Computed values

formula  space group  case  functional  remark  shortest Si-Si bond (at the core) [Å]  longest Si-Si bond (at the core) [Å]
Si  Fd-3m  screw-oriented perfect dislocation, Burgers vector 1/2⟨110⟩, line along ⟨110⟩, core structure: shuffle set, in the middle of a six-membered ring, dipole array with cores 19 Å apart  DFT-r2SCAN  not checked against measurements  2.28  2.54